Simulation summary

r2SCAN+rVV10 run on BiO(HCO3) in P2_1/c, no. 14 finished: crystallographic density Dx = 6.28 g/cm^3, decomposition energy ΔEd (compound minus competing phases) = 12 meV/atom, cohesive energy of the solid = 4.82 eV per atom
r²SCAN run on Hf8CN4 in R-3m, no. 166 finished: crystallographic density Dx = 13.26 g/cm^3, decomposition energy ΔEd (compound minus competing phases) = 59 meV/atom, cohesive energy of the solid = 7.34 eV per atom, N(EF) = 0.45 per eV per atom
r²SCAN run on Y3CuSiS7 in P6_3, no. 173 finished: crystallographic density Dx = 4.01 g/cm^3, decomposition energy ΔEd (compound minus competing phases) = -30 meV/atom, cohesive energy of the solid = 5.24 eV per atom [observed: density = 4.069 g/cm³ (hexagonal, X-ray density)]
r²SCAN run on Gd3InS6 in Pnnm finished: crystallographic density Dx = 5.91 g/cm^3, decomposition energy ΔEd (compound minus competing phases) = -7 meV/atom, cohesive energy of the solid = 5.18 eV per atom
r2SCAN+rVV10 run on Rb31Ga(BF4)2Br24Cl6 in R3m finished: crystallographic density Dx = 3.32 g/cm^3, decomposition energy ΔEd (compound minus competing phases) = 20 meV/atom, cohesive energy of the solid = 3.47 eV per atom
r²SCAN run on WMo2C2O2 in R-3m, no. 166 finished: crystallographic density Dx = 9.29 g/cm^3, decomposition energy ΔEd (compound minus competing phases) = 43 meV/atom, cohesive energy of the solid = 6.69 eV per atom, N(EF) = 0.14 per eV per atom
r2SCAN+rVV10 run on NaBa2La4Ni2Zn16Si2 in I4/mmm finished: crystallographic density Dx = 6.02 g/cm^3, decomposition energy ΔEd (compound minus competing phases) = 14 meV/atom, cohesive energy of the solid = 2.94 eV per atom, N(EF) = 0.59 per eV per atom
r²SCAN run on YNi4Zn in P-6m2, no. 187 finished: crystallographic density Dx = 7.85 g/cm^3, decomposition energy ΔEd (compound minus competing phases) = 23 meV/atom, cohesive energy of the solid = 4.37 eV per atom, N(EF) = 0.81 per eV per atom